Compound & Space group & System & Method & Remark & E_a of Si net-transport diffusivity (not tracer) at 300 °C, ∥ c [eV] & log10 D_Si (cm²/s) at 100 °C, ∥ c, net transport, not tracer & log10 D_Si (cm²/s) at 300 °C, ∥ c, net transport, not tracer & log10 D_Si (cm²/s) at 400 °C, ∥ c, net transport, not tracer \\
\hline
MoSi2 & I4/mmm & no deviation from stoichiometry & PBEsol + transition-state theory with r2SCAN vibrations & the same calculation in r2SCAN missed its lab check on diffusion in compounds; may not be converged with the cell's size; a lower path may exist & 3.54 & -48.3 & -31.6 & -27.0 \\